{"compound": "WHfS₈", "space_group": "P422", "method": "RPBE", "DOS within ~0.2 eV of E_F [states/eV per atom]": 0.313}
{"compound": "Cu₂CaSi₂", "space_group": "I4/mmm", "system": "at 2 GPa", "method": "DFT-PBE", "DOS within ~0.2 eV of E_F [states/eV per atom]": 0.296}
{"compound": "Y₂Sr₂CP₂", "space_group": "P6̄m2", "system": "uniaxially strained by +1.5% along [11̄00]", "method": "DFT-r2SCAN", "DOS within ~0.2 eV of E_F [states/eV per atom]": 0.119}
{"compound": "CuCa₂O₂Br₂", "system": "isolated sheet, isotropic in-plane strain of +1.6%", "method": "DFT (LDA)", "DOS within ~0.2 eV of E_F [states/eV per atom]": 0.145, "strain energy [meV/atom]": 6.477, "average in-plane stress σ_2D (+ tensile, − compressive) [N/m]": 2.945}
{"compound": "WZrGe₂Si₂", "space_group": "C2", "system": "in the unit cell of TiWGe₂Si₂", "method": "DFT-r2SCAN", "DOS within ~0.2 eV of E_F [states/eV per atom]": 0.253}
{"compound": "CuSbCl₂I₂", "space_group": "P3m1", "system": "at 3 GPa", "method": "PBE+D3+U", "DOS within ~0.2 eV of E_F [states/eV per atom]": 0.346}
{"compound": "PtSeTe", "space_group": "P3m1", "method": "DFT (LDA)", "DOS within ~0.2 eV of E_F [states/eV per atom]": 0.333, "avg. Fermi velocity v_F [10⁵ m/s]": 5.481}
{"compound": "AlIn₃As₄", "space_group": "Pmmm", "system": "in the unit cell of In₃AlSb₄", "method": "DFT-PBE", "DOS within ~0.2 eV of E_F [states/eV per atom]": 0.418}
{"compound": "BiFe₂Cl", "system": "isolated sheet", "method": "DFT-PBEsol", "DOS within ~0.2 eV of E_F [states/eV per atom]": 0.456, "spin polarization near the Fermi level [%]": 16.81, "largest local magnetic moment (spin contribution) [μB]": 2.462}
{"compound": "Pt₂ThGe₂", "space_group": "I4/mmm", "method": "DFT-r2SCAN", "DOS within ~0.2 eV of E_F [states/eV per atom]": 0.437}
{"compound": "ZnB₂CSi", "space_group": "Pmn2₁", "system": "+2.4% axial strain along [100] at fixed cross-section", "method": "DFT-PBEsol", "DOS within ~0.2 eV of E_F [states/eV per atom]": 0.112, "strain energy [meV/atom]": 5.610, "applied uniaxial stress (σ > 0 for tension) [GPa]": 6.033}
{"compound": "full-Heusler Ru₂TaAl", "method": "DFT-PBE", "DOS within ~0.2 eV of E_F [states/eV per atom]": 0.031, "shear modulus (VRH average) [GPa]": 133.3, "E_Hill [GPa]": 338.1, "single-crystal elastic constant C11 [GPa]": 430.2, "single-crystal elastic constant C12 [GPa]": 149.0, "single-crystal elastic constant C44 [GPa]": 128.7}
{"compound": "HfBaCs₂S₄", "space_group": "P3̄m1", "method": "RPBE", "DOS within ~0.2 eV of E_F [states/eV per atom]": 0.897}
{"compound": "L10 NiZn", "space_group": "P4/mmm", "system": "+1% biaxial strain in the (001) plane", "method": "WC", "DOS within ~0.2 eV of E_F [states/eV per atom]": 0.318, "avg. Fermi velocity v_F [10⁵ m/s]": 7.083}
{"compound": "V₂Ti₃N₅", "space_group": "R3̄m", "system": "uniaxially strained by +3% along [0001]", "method": "DFT-r2SCAN", "DOS within ~0.2 eV of E_F [states/eV per atom]": 0.500, "applied uniaxial stress (σ > 0 for tension) [GPa]": 12.69}
{"compound": "TaTiGe₂Si₂", "space_group": "C2", "method": "DFT (LDA)", "DOS within ~0.2 eV of E_F [states/eV per atom]": 0.285}
{"compound": "ReWS₄", "space_group": "P6̄m2", "system": "at 1.5 GPa", "method": "rev-vdW-DF2", "DOS within ~0.2 eV of E_F [states/eV per atom]": 0.592, "largest local magnetic moment (spin contribution) [μB]": 0.001}
{"compound": "SbBN₂", "space_group": "Pmmn", "system": "at 4.5 GPa", "method": "rev-vdW-DF2", "DOS within ~0.2 eV of E_F [states/eV per atom]": 0.283}
{"compound": "GdSeS", "space_group": "P4/nmm", "system": "+1.12% shear deformation between [100] and [001]", "method": "DFT-PBE", "remark": "doubtful", "DOS within ~0.2 eV of E_F [states/eV per atom]": 0.350, "spin polarization near the Fermi level [%]": -50.66}
{"compound": "InTe", "space_group": "Fm-3m", "system": "-0.5% biaxial strain in the (001) plane", "method": "DFT (LDA)", "DOS within ~0.2 eV of E_F [states/eV per atom]": 0.420, "strain energy [meV/atom]": 0.721, "mean in-plane stress σ_∥ (positive = tensile) [GPa]": -0.586}
{"compound": "Li2InPb", "space_group": "Fm-3m", "system": "+3% biaxial strain in the (001) plane", "method": "DFT-r2SCAN", "remark": "doubtful: the k-mesh, or the interpolation on it, may be too coarse", "DOS within ~0.2 eV of E_F [states/eV per atom]": 0.331, "avg. Fermi velocity v_F [10⁵ m/s]": 11.00}
{"compound": "VN", "space_group": "P63/mmc", "system": "-3% biaxial strain in the (0001) plane, other dimensions held", "method": "DFT-PBEsol", "DOS within ~0.2 eV of E_F [states/eV per atom]": 0.344, "avg. Fermi velocity v_F [10⁵ m/s]": 3.184, "strain energy [meV/atom]": 40.13, "mean in-plane stress σ_∥ (positive = tensile) [GPa]": -27.16}
{"compound": "delta′-dititanium nitride", "space_group": "I4₁/amd", "method": "DFT-PBE", "DOS within ~0.2 eV of E_F [states/eV per atom]": 0.409}
{"compound": "YSi (yttrium monosilicide)", "space_group": "Pm3̄m", "method": "LDA (VWN)", "DOS within ~0.2 eV of E_F [states/eV per atom]": 1.063, "avg. Fermi velocity v_F [10⁵ m/s]": 4.312}